Calculated properties

r2SCAN+rVV10 run on trigonal BiPb₂Rb₂Sb (No. 156) finished: electron density of states mass = 0.85 m_e, effective density of conduction states at 300 K = 2e+19 per cm³, distance to the next conduction band = 0.16 eV, hole mass = 0.35 m_e, hole density of states mass = 1.1 m_e, effective density of valence states at 300 K = 3e+19 per cm³
DFT-r2SCAN run on monoclinic Ga₄NbO₈ (No. 12) finished: electron density of states mass = 8.0 m_e, effective density of conduction states at 300 K = 5.6e+20 per cm³, distance to the next conduction band of its spin = 0.05 eV, hole mass = 0.87 m_e, hole density of states mass = 6.4 m_e, effective density of valence states at 300 K = 4e+20 per cm³
r2SCAN+rVV10 run on hexagonal MoSe₃TeW (No. 187) finished: electron density of states mass = 1.3 m_e, effective density of conduction states at 300 K = 3.9e+19 per cm³, distance to the next conduction band = 0.27 eV, hole mass = 0.94 m_e, hole density of states mass = 2.4 m_e, effective density of valence states at 300 K = 9.4e+19 per cm³
r2SCAN+rVV10 run on cubic Br₆Fr₂SbTl (No. 225) finished: electron density of states mass = 0.93 m_e, effective density of conduction states at 300 K = 2.2e+19 per cm³, distance to the next conduction band = 0.00 eV, hole mass = 0.12 m_e, hole density of states mass = 0.11 m_e, effective density of valence states at 300 K = 9.3e+17 per cm³
r2SCAN+rVV10 run on rhombohedral BaBr₂H₆N₂ (No. 166) finished: electron density of states mass = 0.35 m_e, effective density of conduction states at 300 K = 5.2e+18 per cm³, distance to the next conduction band = 0.78 eV, hole mass = 1.6 m_e, hole density of states mass = 1.8 m_e, effective density of valence states at 300 K = 6e+19 per cm³
r2SCAN+U run on monoclinic MgMnO₆Y₂ (No. 12) finished: electron density of states mass = 4.4 m_e, effective density of conduction states at 300 K = 2.3e+20 per cm³, distance to the next conduction band of its spin = 0.19 eV, hole mass = 1.9 m_e, hole density of states mass = 3.2 m_e, effective density of valence states at 300 K = 1.4e+20 per cm³
r2SCAN+rVV10 run on monoclinic Li₃PaSe₆Sr₂ (No. 12) finished: electron density of states mass = 20 m_e, effective density of conduction states at 300 K = 2.3e+21 per cm³, distance to the next conduction band = 0.14 eV, hole mass = 0.99 m_e, hole density of states mass = 1.4 m_e, effective density of valence states at 300 K = 4.2e+19 per cm³
DFT-r2SCAN run on CaAl4O7 (C2/c) finished: electron density of states mass = 0.44 m_e, effective density of conduction states at 300 K = 7.2e+18 per cm³, distance to the next conduction band = 2.32 eV, hole mass = 2.1 m_e, hole density of states mass = 4.8 m_e, effective density of valence states at 300 K = 2.6e+20 per cm³
DFT-r2SCAN run on NaGa(CO3)2 (R-3) finished: electron density of states mass = 0.97 m_e, effective density of conduction states at 300 K = 2.4e+19 per cm³, distance to the next conduction band = 1.41 eV, hole mass = 5.9 m_e, hole density of states mass = 29 m_e, effective density of valence states at 300 K = 3.9e+21 per cm³
r2SCAN+U+rVV10 run on monoclinic Br₅FePbRb (No. 15) finished: electron density of states mass = 5.5 m_e, effective density of conduction states at 300 K = 3.3e+20 per cm³, distance to the next conduction band of its spin = 0.19 eV, hole mass = 4.5 m_e, hole density of states mass = 5.9 m_e, effective density of valence states at 300 K = 3.6e+20 per cm³
r2SCAN+rVV10 run on Cs6AuCl5 (C2/m) finished: electron density of states mass = 1.4 m_e, effective density of conduction states at 300 K = 4.1e+19 per cm³, distance to the next conduction band = 0.19 eV, hole mass = 10 m_e, hole density of states mass = 11 m_e, effective density of valence states at 300 K = 9.1e+20 per cm³
DFT-r2SCAN run on monoclinic Al₁₀Ba₃O₂₀Ti (No. 12) finished: electron density of states mass = 8.3 m_e, effective density of conduction states at 300 K = 6e+20 per cm³, distance to the next conduction band = 0.19 eV, hole mass = 4.6 m_e, hole density of states mass = 5.2 m_e, effective density of valence states at 300 K = 3e+20 per cm³